We ran B2GP-PLYP-D3(BJ)//ωB97X-D3(BJ) on the gas-phase dissociation IrH2Cl → IrHCl + H (remark: not checked against measurements) and found that its bond dissociation energy at 0 K is 3.08 eV.
We ran r2SCAN-D4//ωB97X-D3(BJ) on the gas-phase dissociation SiCl3(NMe2) → SiCl2(NMe2) + Cl (remark: not checked against measurements) and found that its bond dissociation energy at 0 K is 4.58 eV.
When the gas-phase dissociation GeMeF2 → GeF2 + CH3 is calculated with B2GP-PLYP-D3(BJ)//ωB97X-D3(BJ) (remark: not checked against measurements), the bond dissociation energy at 0 K is 0.99 eV.
When the gas-phase dissociation SiMe2(nBu) → SiMe2 + nBu is calculated with CCSD(T)//ωB97X-D3(BJ) (remark: not checked against measurements), the bond dissociation energy at 0 K is 2.53 eV.
When the gas-phase dissociation SiMe2(OEt)2 → SiMe(OEt)2 + CH3 is calculated with B2GP-PLYP-D3(BJ)//ωB97X-D3(BJ) (remark: not checked against measurements), the bond dissociation energy at 0 K is 3.97 eV.
When the gas-phase dissociation IrF2 → IrF + F is calculated with ωB97M-V//ωB97X-D3(BJ) (remark: not checked against measurements), the bond dissociation energy at 0 K is 4.92 eV.
We ran CCSD(T)//ωB97X-D3(BJ) on the gas-phase dissociation Ta(O)Me → TaO + CH3 (remark: not checked against measurements) and found that its bond dissociation energy at 0 K is 2.48 eV.
When the removal of one bromine atom from an isolated CFClBrI molecule to leave CFClI is calculated with PBE0-D3(BJ)//ωB97X-D3(BJ) (remark: not checked against measurements), the bond dissociation energy at 0 K is 2.40 eV.
When the gas-phase dissociation AlMe(NH2) → AlMe + NH2 is calculated with PBE0-D3(BJ)//ωB97X-D3(BJ) (remark: not checked against measurements), the bond dissociation energy at 0 K is 3.03 eV.
We ran r2SCAN-D4//ωB97X-D3(BJ) on the removal of one sulfur atom from an isolated MoS₂ molecule to leave MoS (remark: not checked against measurements) and found that its bond dissociation energy at 0 K is 4.76 eV.
When the gas-phase dissociation ZnMe(OMe) → ZnMe + OCH3 is calculated with ωB97M-V//ωB97X-D3(BJ) (remark: not checked against measurements), the bond dissociation energy at 0 K is 3.67 eV.
We ran CCSD(T)//ωB97X-D3(BJ) on the gas-phase dissociation RuOCl3 → RuOCl2 + Cl (remark: not checked against measurements; some of this molecule's thresholds have a large triples correction; a ground state's spin is unsure; spin-contaminated) and found that its bond dissociation energy at 0 K is 2.22 eV.